Computed values

| formula | symmetry | method | remark | top zone-centre optical mode [1/cm] |
|---|---|---|---|---|
| Al5P2As3 | R3m | DFT (PBEsol) | without LO-TO splitting | 448 |